{"compound": "Ca₂Cu₆P₅", "space_group": "I4/mmm, #139", "system": "r2SCAN-relaxed structure", "method": "LAK", "Sharvin conductance per unit area through the (001) plane [×10¹⁵ S/m²]": 0.152, "Sharvin conductance per unit area through the (100) plane [×10¹⁵ S/m²]": 0.246, "Sharvin conductance per unit area through the (110) plane [×10¹⁵ S/m²]": 0.241, "Sharvin conductance per unit area through the (101) plane [×10¹⁵ S/m²]": 0.245, "Sharvin conductance per unit area through the (111) plane [×10¹⁵ S/m²]": 0.240}
{"compound": "ZrO₂ (amorphous)", "system": "one Ar atom, diffusion bottleneck of a single cell, in an Zr5O5 ring, centered 1.74 Å from the closest atom of the guest-free glass, closest contact d(Ar–O) = 2.36 Å", "method": "transition-state theory on r2SCAN+rVV10", "remark": "not checked against measurements; a learned potential made the glass; bonds of the glass change; a lower path may be missing; uncertain by an order of magnitude or more; a real film may be far more permeable", "decimal logarithm of the permeability P (mol m⁻¹ s⁻¹ Pa⁻¹) of that simulation cell in the dilute-gas limit at 25 °C": -114.2, "decimal logarithm of the permeability P (mol m⁻¹ s⁻¹ Pa⁻¹) of that simulation cell in the dilute-gas limit at 200 °C": -77.4, "decimal logarithm of the permeability P (mol m⁻¹ s⁻¹ Pa⁻¹) of that simulation cell in the dilute-gas limit at 400 °C": -58.7}
{"compound": "amorphous SiO₂ with 4.1 OH/nm²", "system": "reaction O-H* + SiH2I2 → O-SiH2I* + HI (first ligand exchange), lateral cell area of 1.45 nm²", "method": "r2SCAN+rVV10", "remark": "not checked against measurements; one patch of a glass that a learned potential made", "E_ads of the unreacted molecule (negative = bound) [eV]": -0.70, "overall reaction energy, from separated reactants to separated products [eV]": -0.38, "energy change from the separated reactants to the separated products, at the energetically preferred site found [eV]": -0.60, "pre-desorption reaction energy, from separated reactants to adsorbed products [eV]": -0.64, "desorption energy of the gaseous product [eV]": 0.25}
{"compound": "gas-phase dissociative electron attachment e⁻ + Hf(NEt2)3 → Hf(NEt2)2 + NEt2⁻", "method": "r2SCAN-D4//ωB97X-D3(BJ)", "remark": "not checked against measurements", "thermochemical threshold at 0 K [eV]": 3.52}
{"compound": "Ru(PhEt) adsorbed on Ru(0001)", "system": "PhEt: ethylbenzene", "method": "rev-vdW-DF2", "remark": "this method missed its lab check", "formation energy referenced to solid Ru and gas-phase CH₄ and H₂ [eV]": 6.61}
{"compound": "In-Ga-Zn oxide (amorphous, 1:3:2 metal atomic ratio)", "system": "O atom (neighbours Ga at 1.86 Å (which has 3 O), Ga at 1.91 Å (4 O), In at 2.11 Å (5 O); 2.32 Å from the defect) at an O vacancy (charge +1; the missing O was bonded to 1 In, 1 Ga and 1 Zn; nearest metals Ga at 1.7 Å, Zn at 2.0 Å, In at 2.5 Å, Ga at 3.1 Å and In at 3.5 Å)", "method": "LAK on r2SCAN geometries", "remark": "not checked against measurements; a learned potential made the glass; this form is never the stable one in HSE06", "A_iso(¹⁷O) [MHz]": -68.6, "principal ¹⁷O HFCC (smallest in magnitude) [MHz]": -59.2, "¹⁷O hyperfine tensor eigenvalue of second-largest magnitude [MHz]": -59.7, "largest-magnitude principal component of the oxygen-17 hyperfine interaction [MHz]": -86.9}
{"compound": "the reaction cyclo[CH(O)CHCHCHCHCH]* → cyclo[CCHCH(O)CHCHCH]* + H* on Ir(211)", "method": "r2SCAN+rVV10//rev-vdW-DF2", "remark": "not checked against measurements", "reaction energy for separately adsorbed reactants and products [eV]": 0.22}
{"compound": "α-Al₂O₃ (0001) (hydroxylated, bridging OH: 15.3 nm⁻²)", "system": "Ru atom (in C7H9Ru; bonded to 5 C, and to 3 O of the surface) of the adsorbed product of the step O-H* + Ru(EtCp)2 → O-Ru(EtCp)* + EtCpH, surface coverage 0.73 nm⁻²", "method": "r2SCAN on r2SCAN+rVV10 geometries", "remark": "the product may have lower forms", "Ru Bader charge (ground state) [e]": 0.89, "Q_Bader of Ru (final state, incl. core-hole charge) [e]": 0.71, "core-hole-induced increase in the adsorbate's Bader electron count (overestimates CT)": 0.36}
{"compound": "first intermediate in the aqueous cleavage of the Si-O bond of Si(OH)2F-OSi(OH)3 (a cluster model of SiO2) by water (helped by acetic acid)", "system": "3 further explicit waters, etchant at 1 mol/L, associative path; at this point: adduct", "method": "B3LYP-D4/C-PCM", "interatomic distance r(Si-O) for the bond to the departing group [Å]": 1.636}
{"compound": "aqueous oxidation of the Si-H bond of Si(OH)-H on an edge of a ten-atom cage cut from silicon and capped with H, as on a (100) face (a cluster model of silicon) by HO2⁻", "system": "3 extra explicit H2O, [etchant] = 1 M, multistep oxidation pathway", "method": "LC-ωPBE-D3(BJ)/SMD//B3LYP-D4", "remark": "this method missed its lab check; the change with temperature is unreliable", "log10 of the pseudo-first-order Eyring rate constant per bond in s⁻¹ at 80 °C and 1 mol/L etchant": 0.6}
{"compound": "a-InGaZnO₄ at a low density of 4.75 g/cm³", "system": "O atom (bonded to 1 In, 1 Ga and 1 Zn; 2.75 Å from the defect) at an O vacancy holding one H (charge -1; as H on metal; the missing O was bonded to 2 In and 1 Zn; nearest metals In at 2.1 Å, In at 2.1 Å, Zn at 2.2 Å, Zn at 2.7 Å and Zn at 3.6 Å)", "method": "r2SCAN", "remark": "not checked against measurements; a learned potential made the glass; metals trap two of the electrons, and in HSE06 such forms are almost never as stable as charge +1; without the cell's charged background, about 0.2 eV higher per unit of positive charge; with the core hole its sign may differ", "initial-state ΔBE(O 1s) vs. the O mean in the defect-free film [eV]": -0.20, "initial-state oxygen 1s core-electron binding energy minus that of the same atom without the defect [eV]": 0.08}
{"compound": "substitutional P impurity at a lattice site 4.7 Å beneath the (111) surface of Al", "method": "rev-vdW-DF2", "remark": "this method missed its lab check on pure metals", "ΔE_sub (P from PH₃(g) − 3/2 H₂(g), Al to Al(s)) [eV]": 0.08}
{"compound": "OH adsorbed on hydroxylated monoclinic HfO2(-111), with 2.3 terminal OH, 2.3 bridging OH and 2.3 H2O per nm²", "system": "molecular adsorption, coverage 0.76 nm⁻²", "method": "r2SCAN+rVV10", "Q_Bader(adsorbate), net [e]": -0.40, "vacuum level shift upon adsorption [eV]": 0.03, "absolute Hirshfeld spin moment of the adsorbate [μ_B]": 0.43}
{"compound": "CH₃(ads) on Al₃Sc(111) with Al/Sc termination", "method": "rev-vdW-DF2", "ΔZPE of adsorption [eV]": 0.13, "adsorbate net charge from Bader charge analysis [e]": -0.76, "ΔΦ (after minus before adsorption) at one adsorbate per 1.16 nm² [eV]": -0.15, "maximum harmonic vibrational wavenumber of the adsorbate [cm-1]": 2977}
{"compound": "wz-Ga₀.₇₅Sc₀.₂₅N with a cation-site Al concentration of 33.3%", "system": "fully relaxed, single Ga₂₀Al₁₆Sc₁₂N₄₈ SQS", "method": "LDA", "remark": "not checked against measurements", "ε11^S (static, ⊥ c)": 10.09, "static relative permittivity εr along c at constant strain": 12.77}
{"compound": "fluorinated wurtzite ZnO(10-10), with 11.9 F per nm²", "system": "surface Zn atom (bonded to 3 F and O, and to Cl of the adsorbate; 1.4 Å below the adsorbate-free surface's top heavy atom; Zn-F 1.93 to 2.13 Å, Zn-O 2.05 Å, Zn-adsorbate Cl 2.30 Å) beside reacted HfCl4 (split into Cl3Hf (on F, O and Zn) and Cl (on Zn)), surface coverage 0.75 nm⁻²", "method": "PBEsol ΔSCF on r2SCAN+rVV10 geometries", "remark": "its lab check passed, but had no case like this; the surface is metastable, as it has a lower form; other products may be lower", "Zn 2p3/2 CLS relative to the substrate component [eV]": 0.96}
{"compound": "electron-impact ion-pair formation of La⁺ and Br⁻ from gas-phase LaBr", "method": "B2GP-PLYP-D3(BJ)//ωB97X-D3(BJ)", "remark": "not checked against measurements; a ground state's spin is unsure; an atom's spin-orbit lowering may be too small", "thermochemical threshold at 0 K [eV]": 6.96}
{"compound": "monoclinic P21/c phase of HfO₂ with 3.12% uncompensated vacancies on the O sublattice", "system": "lattice-matched to the (111) plane of the polar phase at +2% biaxial strain, in its own lowest-energy orientation, Hf₃₂O₆₂ supercell", "method": "PBEsol", "remark": "not checked against measurements", "average low-frequency dielectric constant at constant strain": 19.7, "out-of-plane static permittivity at fixed strain, long axis about 55° and twofold axis about 55° from the film normal, with the normal inside the obtuse monoclinic angle": 20.3, "mean high-frequency relative permittivity": 5.66, "lowest principal static κ at fixed strain": 16.3, "ε2^S (static, ε1^S ≤ ε2^S ≤ ε3^S, principal values)": 21.2, "largest principal low-frequency dielectric constant, clamped (fixed strain)": 21.5}
{"compound": "4H-silicon carbide", "system": "boron substitutional on carbon neighboring a boron substitutional on carbon, global-minimum configuration found for each charge state", "method": "DD-r2SCAN", "remark": "not checked against measurements", "relaxation volume of the defect with charge -1, electron chemical potential at the VBM [Å³]": 9.8, "Ω_rel for q = -1 with EF at the conduction-band minimum [Å³]": 9.3, "strain derivative of the defect formation energy, dE_f/dε, for biaxial tension in the (001) plane, q = -1, EF at the VBM [meV/%]": -178, "strain derivative of the defect formation energy for uniaxial stress along [100] (tensile strain positive), charge state -1, EF at the VBM, minimum over defect orientations [meV/%]": -111, "formation energy change per unit tensile strain under [100] uniaxial stress, highest value over orientations, q = -1, EF at the valence band maximum [meV/%]": 9}
{"compound": "single W adatom on Mo(110) covered by one pseudomorphic Ag layer", "method": "transition-state theory on PBEsol with r2SCAN+rVV10's prefactor", "remark": "not checked against measurements; the clean slab's structure differs between functionals; the added element's arrangement is assumed; the prefactor is assumed, and may be tenfold off", "single-path rate of place exchange between adatom and surface atom at 25 °C [s⁻¹]": 0.19, "single-path rate of place exchange between adatom and surface atom at 100 °C [s⁻¹]": 76, "single-path rate of place exchange between adatom and surface atom at 250 °C [s⁻¹]": 71000, "single-path rate of place exchange between adatom and surface atom at 400 °C [s⁻¹]": 3.1e+06}
{"compound": "Al adatom on the CsCl-type NiAl(211) surface with mixed Al/Ni termination", "system": "bulk-terminated surface", "method": "r2SCAN", "remark": "not checked against measurements", "E_f,eff (300 °C, stoichiometric bulk reference) [eV]": 0.25}
{"compound": "the gas-phase dissociation Cu(CO) → Cu + CO", "method": "ωB97M-V//ωB97X-D3(BJ)", "remark": "not checked against measurements", "bond strength (BDE, 0 K) [eV]": 0.33}
{"compound": "isolated B⁰–Xe⁰ atom pair", "system": "lowest-energy state found, zero impact parameter, as a function of c.m. collision energy", "method": "scalar-relativistic PBE0", "remark": "not checked against measurements", "r_min at 1 eV [Å]": 2.110, "r_min at 3 eV [Å]": 1.813, "r_min at 10 eV [Å]": 1.489, "r_min at 30 eV [Å]": 1.210, "r_min at 100 eV [Å]": 0.895, "r_min at 300 eV [Å]": 0.638}
{"compound": "gas-phase dissociative ionization e⁻ + Se(vinyl)Cl → Se(vinyl)⁺ (rearranged) + Cl + 2 e⁻", "method": "CCSD(T)//ωB97X-D3(BJ)", "remark": "not checked against measurements; a ground state's spin is unsure", "thermochemical threshold at 0 K [eV]": 10.96}
{"compound": "scandium-doped AlN, hexagonal BN-like polymorph with planarity enforced, 41.7% cation-site doping", "system": "film constrained in plane to the (0001) net of the wurtzite phase, equibiaxial strain +2%, alloy modeled by one Al₂₈Sc₂₀N₄₈ SQS", "method": "LDA", "remark": "not checked against measurements", "a-axis lattice parameter [Å]": 3.368, "c-axis lattice constant [Å]": 4.324}
{"compound": "an antiparallel bilayer of PtSe2 on SnS2 in AbC AcB stacking", "system": "sites lettered from the bottom, anions in capitals, strained to a common lattice", "method": "HSE06-D3(BJ) on r2SCAN+rVV10 geometries", "remark": "not checked against measurements", "electrostatic potential difference (vacuum above minus vacuum below) [mV]": 25.0}
{"compound": "gas-phase reaction PH2(NEt2) → PH2(NHEt) + C2H4", "method": "transition-state theory on ωB97M-V//PBE0-D3(BJ)", "remark": "not checked against measurements", "log10 k_uni (s⁻¹) in the high-pressure limit at 200 °C": -18.5, "log10 k_uni (s⁻¹) in the high-pressure limit at 300 °C": -12.9, "log10 k_uni (s⁻¹) in the high-pressure limit at 400 °C": -9.0}
{"compound": "amorphous In-Ga-Zn oxide (In:Ga:Zn = 2:1:1)", "system": "In atom (neighbours O at 2.05, 2.07, 2.11 and 2.31 Å; H at 1.88 Å; nearest metal Ga at 3.12 Å; 1.88 Å from the defect) at an O vacancy holding one H (charge +1; as H on metal; the missing O was bonded to 4 In; nearest metals In at 2.0 Å, In at 2.3 Å, In at 2.5 Å, In at 2.7 Å and In at 3.6 Å)", "method": "LAK on r2SCAN geometries", "remark": "such values missed their lab check, which had only other elements; a learned potential made the glass", "indium-115 quadrupolar coupling C_Q [MHz]": -134, "EFG asymmetry parameter η": 0.71}
{"compound": "the gas-phase reaction SiI3CH2CHCH2 → SiI2CHCHCH2 + HI", "method": "rev-vdW-DF2//PBE0-D3(BJ)", "remark": "the same calculation in ωB97M-V missed its lab check on main-group barriers; the saddle lies below the separated products", "activation enthalpy at 298 K (one step) [kJ/mol]": 240.3}
{"compound": "In-Ga-Zn oxide (amorphous, 2:1:2 metal atomic ratio)", "system": "O atom (bonded to 2 In and 2 Zn; 3.76 Å from the defect) at interstitial H (charge +1; as a hydroxyl; nearest metals Ga at 2.3 Å, Ga at 2.5 Å, Zn at 2.7 Å, Ga at 3.3 Å and In at 3.3 Å)", "method": "LAK on r2SCAN geometries", "remark": "such values missed their lab check; a learned potential made the glass; includes a lasting rearrangement of the glass", "C_Q(¹⁷O) [MHz]": 1.85}
{"compound": "bare (100) face of TiN", "system": "reaction MoOCl4 → MoOCl3* + Cl* at a full inhibitor layer of bis(dimethylamino)dimethylsilane (bound by SiMe2(NMe2)2 → SiC4H12N* + C2H6N*; 1.1 per nm²), slab cell with a surface area of 1.78 nm²", "method": "r2SCAN+rVV10", "reacting Mo–Cl bond distance at the saddle point [Å]": 3.68, "reacting Cl–Ti bond distance at the saddle point [Å]": 2.84}
{"compound": "Al(NMe2)3 adsorbed on a free monolayer of MoS2", "system": "coverage 0.72 per nm², intact", "method": "ωB97M-V//r2SCAN+rVV10", "remark": "not checked against measurements; counts from the monomer, though the vapour can be largely dimers", "energy of adsorption, negative when adsorption is favorable [eV]": -0.91}